Computed values

Crystal & Case & Functional & Remark & Result \\
\hline
hydroxylated α-cristobalite SiO$_{2}$(101) surface with a single-silanol density of 4.9 OH/nm² & etch step (*O)2SiF2 + H(g) → (*O)SiHF2 + *O• (H• breaking the Si-O back bond, from the Si side; once the site has reacted with 1 HF), surface area of 1.63 nm² per cell & HSE06-D3(BJ)//r2SCAN+rVV10 with a ωB97M-V cluster correction & not checked against measurements & E$_{ads}$ of the reactant prior to reaction (more negative = stronger binding) -0.01 eV; energy change from the separated reactants to the product 1.86 eV \\
Si(100)-(2×1):H,OH in which every dimer carries one OH and one H and every OH sits on the same side of the row & etch step (*Si)2(*SiH)Si(OH) + HCl(g) → (*Si)2(*SiH)SiCl + H2O(g) (HCl replacing OH), surface area of 1.18 nm² per cell & ωB97M-V//r2SCAN+rVV10 with a CCSD(T) cluster correction & not checked against measurements & E$_{ads}$ of the reactant prior to reaction (more negative = stronger binding) -0.42 eV; reaction energy ΔE = E(separated products) − E(separated reactants) -0.19 eV; energy change from the separated reactants to the products as adsorbed, desorption not included -0.66 eV; energy change on desorption of the gaseous product 0.47 eV \\
β-Si3N4(0001) with 6.0 NH2 and 6.0 NH per nm² & reaction N-H* + Mo(NtBu)2(NMe2)2 → N-Mo(NtBu)2(NMe2)* + HNMe2 (first ligand exchange), 1.50 nm² cell & HSE06-D3(BJ)//r2SCAN+rVV10 & not checked against measurements & adsorption energy before reaction, E(adsorbed) − E(separated) -0.86 eV; net reaction energy including product desorption, from separated reactants to separated products -0.88 eV; E$_{rxn}$ with the gaseous product still adsorbed, relative to the separated reactants -0.57 eV \\
H-covered GaN(0001) with a 2×2 N-adatom reconstruction & reaction B(C2H5)3(g) + H* → B(C2H5)2* + C2H6(g) (exchange with a surface group; the molecule's C atom bonds to the surface group's H atom, and the rest of the molecule stays on the surface) at a surface N adatom, A = 1.05 nm² per surface cell & RPBE//r2SCAN+rVV10 & not checked against measurements & adsorption energy before reaction, E(adsorbed) − E(separated) 0.20 eV; net reaction energy including product desorption, from separated reactants to separated products -0.67 eV; E$_{rxn}$ with the gaseous product still adsorbed, relative to the separated reactants -0.39 eV; ΔE$_{des}$ of the gaseous product -0.28 eV \\
Si(001)-(2×1)-H surface, one C atom located just below the surface reaction site & reaction Si3H8(g) + H* → SiH3* + Si2H6(g) (exchange with a surface group; the molecule's Si atom gives one of its own H atoms to the leaving group, and takes the surface's) at a surface Si atom, A = 2.36 nm² per surface cell & ωB97M-V//r2SCAN+rVV10 & not checked against measurements & adsorption energy before reaction, E(adsorbed) − E(separated) -0.60 eV; net reaction energy including product desorption, from separated reactants to separated products -0.23 eV; E$_{rxn}$ with the gaseous product still adsorbed, relative to the separated reactants -0.51 eV; ΔE$_{des}$ of the gaseous product 0.28 eV \\
clean a-HfO$_{2}$ & ligand transfer O* + NbF5 → O-NbF4* + F*, which hands F to a top Hf atom (originally bonded to 5 O), surface area of 1.19 nm² per cell & rev-vdW-DF2//r2SCAN+rVV10 & not checked against measurements; a ligand has nearly transferred in the adsorbed state; one patch of a glass that a learned potential made & E$_{ads}$ of the reactant prior to reaction (more negative = stronger binding) -2.98 eV \\
clean (001)-oriented Si$_{0.5}$Ge$_{0.5}$ surface with a 2×1 surface unit cell & reaction AsH3(g) → AsH2* + H* (dissociative adsorption) at the two atoms of one dimer (bare Si and bare Si), A = 2.46 nm² per surface cell & RPBE//r2SCAN+rVV10 & not checked against measurements; one random arrangement of the alloy & adsorption energy before reaction, E(adsorbed) − E(separated) -0.45 eV; energy change on going from the separated reactants to the product -1.77 eV \\
2×1-reconstructed clean Ge(001) & reaction SbH3(g) → SbH2* + H* (dissociative adsorption) at neighbouring atoms of two dimers in one row (bare Ge and bare Ge), A = 2.56 nm² per surface cell & rev-vdW-DF2//r2SCAN+rVV10 & not checked against measurements & adsorption energy before reaction, E(adsorbed) − E(separated) -0.64 eV; energy change on going from the separated reactants to the product -1.40 eV \\
adsorbate-free GaAs(110) & reaction HfCl4 → HfCl3* + Cl* (dissociative adsorption), A = 1.35 nm² per surface cell & HSE06-D3(BJ)//r2SCAN+rVV10 & not checked against measurements & adsorption energy before reaction, E(adsorbed) − E(separated) -1.52 eV; energy change on going from the separated reactants to the product -1.18 eV \\
ZrF$_{4}$(100) in the β phase & ligand transfer F* + SiCl(CH3)3 → Cl* + SiF(CH3)3, which hands Cl to a top Zr atom (originally bonded to 6 F), surface area of 1.54 nm² per cell & RPBE//r2SCAN+rVV10 & not checked against measurements & E$_{ads}$ of the reactant prior to reaction (more negative = stronger binding) 0.28 eV; reaction energy ΔE = E(separated products) − E(separated reactants) 0.05 eV; energy change from the separated reactants to the products as adsorbed, desorption not included 0.41 eV; energy change on desorption of the gaseous product -0.37 eV \\